{"compound": "N2 adsorbed on α-cristobalite SiO2(101) with 4.9 single silanols per nm²", "system": "coverage 0.61 per nm², intact", "method": "r2SCAN+rVV10", "remark": "this method missed its lab check", "adsorption energy (negative if bound) [eV]": -0.17}
{"compound": "atomic Cl adsorbed on Si(100)-(2×1), with one Br on each dimer atom", "system": "coverage 0.85 per nm²", "method": "rev-vdW-DF2//r2SCAN+rVV10", "remark": "not checked against measurements", "adsorption energy (negative if bound) [eV]": -1.44, "adsorption energy (against half a free Cl2 molecule) [eV]": -0.02}
{"compound": "GaMe3 adsorbed on hydroxylated monoclinic HfO2(001), with 7.6 bridging OH per nm²", "system": "intact molecule, surface coverage 0.95 nm^-2", "method": "HSE06-D3//r2SCAN+rVV10", "remark": "not checked against measurements", "adsorption energy (negative if bound) [eV]": -1.24}
{"compound": "CH2F2/(2×2)-O/Ru(0001) with a quarter monolayer of hcp-site O", "system": "intact molecule, surface coverage 0.99 nm^-2", "method": "r2SCAN+rVV10", "remark": "not checked against measurements", "adsorption energy (negative if bound) [eV]": -0.52}
{"compound": "2,3-dimethyl-1,3-butadiene adsorbed on hydroxylated α-Al2O3(0001), with 15.3 bridging OH per nm²", "system": "intact molecule, surface coverage 0.73 nm^-2", "method": "RPBE-D3//r2SCAN+rVV10", "remark": "not checked against measurements", "adsorption energy (negative if bound) [eV]": -0.75}